DFT results

Q: What does DFT (r2SCAN) give for lanthanum palladium gallium germanide (LaPdGaGe2) (space group I-4m2)?
A: The average interband ε₂ between 800 and 2500 nm is 44.